PBEsol on HSE06 geometries predicts that Ca substituting for Al neighboring Ga substituting for Al in AlN (charge 0, spin 1/2, about C1 symmetry) has a summed spin population Σρ(Al) of 0.01 electrons, a summed spin population Σρ(Ca) of 0.05 electrons, a summed spin population Σρ(Ga) of 0.00 electrons and a summed spin population Σρ(N) of 0.94 electrons.
RPBE at r2SCAN's lattice gives a P-on-In antisite defect neighboring Se substituting for P in InP (charge +1, C3v symmetry, local vibrational mode: the 2nd highest of 5) (remark: may lie within the host's longitudinal optical band) a harmonic frequency calculated in the 64-atom host supercell with one k-point of 362 1/cm.
r2SCAN+rVV10 gives single Ga atom on free-standing ML 1H-WS2 with an in-plane S divacancy, both vacancies in the top face at adjacent sites (where it lands from above, in a periodic sheet of 79 atoms) a HOMO energy referenced to vacuum at the atom-bearing face of -5.17 eV and a lowest unoccupied eigenvalue aligned to the electrostatic vacuum potential on the atom's side of -4.67 eV.
r²SCAN gives Si diffusion along the coincidence interface of Cu(111) with Ru(0001) (matched at 13:12 surface cells, rotated by 16.1°, Ru strained by -2.7% and -2.7%) (remark: this method missed its lab check; an idealized interface) a [-101] diffusion activation energy, migration plus any defect formation of 1.46 eV, a [1-21] diffusion activation energy, migration plus any defect formation of 1.46 eV, an activation energy difference relative to bulk diffusion, along the easiest direction of -0.35 eV and an effective boundary activation energy with segregation, Qgb + E_seg, minus the bulk activation energy (lowest-Q direction) of -0.86 eV.
PBEsol (partly with r2SCAN force constants) + T-matrix and Boltzmann transport predicts that Mo substituting for Al in AlSb (charge +1, 2 unpaired electrons, no free-carrier scattering, 1e20 defects/cm³) (remark: the same calculation in r2SCAN missed its lab check on dopants that give free carriers; the defect's scattering is probably a little low; leaves out scattering by the defect's spin or reorientation) has an avg. phonon-defect scattering rate (ΔIFC only, f = 0.5 THz) of 0.089 ns⁻¹, an avg. phonon-defect scattering rate (ΔIFC only, f = 1 THz) of 2.0 ns⁻¹, an avg. phonon-defect scattering rate (ΔIFC only, f = 1.5 THz) of 25 ns⁻¹, an avg. phonon-defect scattering rate (ΔIFC only, f = 2 THz) of 47 ns⁻¹ and an avg. phonon-defect scattering rate (ΔIFC only, f = 3 THz) of 16 ns⁻¹.
HSE06 gives S substituting for C in 4H-SiC (4H polytype, charge +1, spin 1/2, on the hexagonal site of C, about Cs symmetry, nucleus: Si with 4 C at 1.88 to 1.90 Å, 2.72 Å from the atom with the most spin) a Voronoi spin population of the atom of 0.059 electrons, a p-orbital spin population in the atom's PAW sphere of 0.004 electrons and a Nd↑ − Nd↓ in the atom's PAW sphere of 0.013 electrons.
r2SCAN on HSE06 geometries gives F substituting for O neighboring Ti substituting for Ga in beta-Ga2O3 [C2/m] (charge +1, spin 1/2, on the O site with 3 Ga at a mean 1.91 Å and the Ga site with 6 O at a mean 2.00 Å, about C1 symmetry, nucleus: Ga with 5 O at 1.91 to 2.00 Å, 3.25 Å from the atom with the most spin) (remark: the isotropic part lacks core polarization; in a test radical the isotropic part was over 25% off the all-electron value) an A_iso(⁶⁹Ga) of 67.8 MHz and an anisotropic part (A∥ − a_iso)/2 of the ⁶⁹Ga hyperfine interaction of 0.95 MHz.
r²SCAN gives In on Ga's site next to interstitial F in wurtzite GaN [P63mc] (charge -1, atom: N with 3 Ga at 1.87 to 1.99 Å, 1 In at 2.13 Å and 1 F at 2.33 Å, 2.1 Å from the defect) a QTAIM atomic charge of N in the ground state of -1.57 e and a change in N Bader charge relative to the perfect crystal of 0.04 e.
r2SCAN+rVV10 gives the reaction Si-C + CH3OH → Si-OCH3 + H-C of one molecule with one Si-C bond in Si42C10O64 model of amorphous silicon oxycarbide containing 9 at.% carbon and no hydrogen (at one 1.95 Å bond picked as typical, with the attacked Si bonded to 2 O and 2 C, and the leaving C to 4 Si at angles of 96°, 103° and 127° to the bond) (remark: the glass is a bond-switching model) a ZPVE contribution to the reactant-complex energy (w.r.t. the infinitely separated molecule and glass) of 0.05 eV, a zero-point vibrational energy (ZPVE) correction to the saddle-point energy relative to the free molecule and the gas-free glass of -0.02 eV and a change in zero-point energy on reaction (from the free molecule and the empty glass) of 0.14 eV.
transition-state theory with Eckart tunneling on ωB97M-V//ωB97X-D3(BJ) predicts that the gas-phase protolysis Ni(CH2CHCH2)Cp + CH3CH(CH3)OH → Ni(CH3CH(CH3)O)Cp + CH3CHCH2 (remark: this method missed its lab check on rates; needs a change of spin, so may be far slower; another path, which needs no crossing of spins, may set the rate) has a common logarithm of the limiting high-pressure second-order rate constant in cm³/(molecule·s) at 100 °C via the triplet pathway of -22.3, a common logarithm of the limiting high-pressure second-order rate constant in cm³/(molecule·s) at 200 °C via the triplet pathway of -20.8, a common logarithm of the limiting high-pressure second-order rate constant in cm³/(molecule·s) at 300 °C via the triplet pathway of -19.7 and a common logarithm of the limiting high-pressure second-order rate constant in cm³/(molecule·s) at 400 °C via the triplet pathway of -18.9.
r²SCAN gives an O atom (bonded to 2 In and 2 Zn; 2.89 Å from the defect) at an O vacancy with one H 3.0 Å away (charge -1; as H on metal; the missing O was bonded to 1 In and 2 Zn; the metals nearest to the vacant site are In at 1.5 Å, Zn at 1.7 Å, Zn at 2.6 Å, Ga at 3.1 Å and Zn at 3.1 Å) in amorphous In-Ga-Zn-O (In:Ga:Zn = 1:1:4) (remark: such values missed their lab check; a learned potential made the glass; metals trap two of the electrons, and in HSE06 such forms are almost never as stable as charge +1) an electric quadrupole coupling constant C_Q of the O-17 nucleus of -3.00 MHz and an asymmetry parameter η of the electric field gradient tensor of 0.28.
HSE06-D3(BJ)//r2SCAN+rVV10 gives the reaction Zr(NMe2)4* → Zr vacancy + Zr(NMe2)4(g) at a top Zr atom (originally bonded to 6 F) on amorphous form of ZrF4 (1.39 nm² cell) (remark: not checked against measurements; a state may be metastable; one site of one small amorphous model) an energy required for desorption of the etch product of 2.44 eV.